| compound | symmetry | functional | result |
|---|---|---|---|
| Mn2OF3 | Imma, orthorhombic | r2SCAN+U | calculated band gap 0.3 eV |
| La3Ir3Si2 | Pnma | DFT-r2SCAN | formation energy -1.0 eV/atom |